Computed values

Within RPBE on r²SCAN geometries, molybdenum hopping between interstitial positions in CoSi2 (No. 225) (remark: not checked against measurements) is found to have an Em (3D) of 2.69 eV and a solution energy at the highest saddle point, relative to bulk Mo of 2.92 eV.
The etch step (*Si)2(*SiH)Si(OH) + H2O(g) → (*Si)(*SiH)Si(OH)2 + *SiH (H2O breaking the Si-Si back bond) on Si(100)-(2×1) bearing one H and one OH per dimer, with the OH groups lined up along one side of the row (1.18 nm² cell) was studied in rev-vdW-DF2//r²SCAN+rVV10 (remark: r2SCAN+rVV10 missed its lab check on barriers), where its intrinsic barrier from the adsorbed state equals 1.59 eV, its TS energy relative to separated reactants equals 0.94 eV and its Eb,rev equals 1.44 eV.